First-principles data

DFT-PBEsol run on ordered AlAs0.25P0.75 (Pm-3m, cubic) finished: bulk modulus = 104 GPa
PET-OMat-S (machine-learned potential) run on Pd6Si2Ge (P-6, hexagonal) finished: bulk modulus = 165 GPa
DFT-PBEsol run on ordered Si0.5Ge2.5N4 (I-4, tetragonal) finished: bulk modulus = 203 GPa
PET-OMAD-S (machine-learned potential) run on AlVRe2 (F-43m) finished: bulk modulus = 257 GPa
GFN1-xTB (tight binding) run on Bi3Te2Se (P3m1, trigonal) finished: bulk modulus = 73 GPa
MACE-MPA-0 (machine-learned potential) run on Mg8ZnCdO10 (C2/m) finished: bulk modulus = 147 GPa
PBE+D3(BJ) run on BaCdO2 (P4/mmm, tetragonal) finished: bulk modulus = 84 GPa
MACE-MPA-0+D3(BJ) (machine-learned potential) run on ordered ScAl0.5Ga0.5O3 (R3, rhombohedral) finished: bulk modulus = 183 GPa
MACE-MPA-0 (machine-learned potential) run on Zr3RuW2Si3 (Amm2, orthorhombic) finished: bulk modulus = 189 GPa
SevenNet-l3i5 (machine-learned potential) run on ordered Ba0.5Sr0.5Zr0.5Ti0.5O3 (F-43m, cubic) finished: bulk modulus = 159 GPa
DFT-PBEsol run on LaLu3Zr4O14 (R-3m, rhombohedral) finished: bulk modulus = 176 GPa
DFT-PBEsol run on GaAl2As3 (Immm, orthorhombic) finished: bulk modulus = 87 GPa
PET-OMat-S (machine-learned potential) run on Ti3Mo4 (C2/m, monoclinic) finished: bulk modulus = 178 GPa
MACE-MPA-0 (machine-learned potential) run on RuCoSi4 (C2/m, monoclinic) finished: bulk modulus = 167 GPa
MACE-MPA-0 (machine-learned potential) run on In3SbAs2 (Cmc2_1, orthorhombic) finished: bulk modulus = 46 GPa
DFT-PBEsol run on vacancy-ordered double perovskite Rb2SnCl6 finished: bulk modulus = 13 GPa
DFT-PBE run on ordered AlP0.2As0.8 (R3m, rhombohedral) finished: bulk modulus = 70 GPa
SevenNet-l3i5 (machine-learned potential) run on Al2ScGaO6 (Cm, monoclinic) finished: bulk modulus = 149 GPa
PET-OMat-S (machine-learned potential) run on ordered Cd0.5Mg0.5Se (Pmc2_1, orthorhombic) finished: bulk modulus = 44 GPa
SevenNet-l3i5+D3(BJ) (machine-learned potential) run on Bi3SbO4Br4 (I4mm, tetragonal) finished: bulk modulus = 37 GPa
PET-MAD-S 1.6+D3(BJ) (machine-learned potential) run on BiSb3Se2Te4 (Cm, monoclinic) finished: bulk modulus = 28 GPa
PET-OMAD-S (machine-learned potential) run on ordered Cd0.5Hg0.5ZnPBr0.75Cl0.25 (Fmm2, orthorhombic) finished: bulk modulus = 39 GPa
MACE-MPA-0 (machine-learned potential) run on ordered Ga0.75Al0.25As0.75Sb0.25 (Cm, monoclinic) finished: bulk modulus = 59 GPa
PET-MAD-S 1.6 (machine-learned potential) run on WIrO4 (Cmmm) finished: bulk modulus = 258 GPa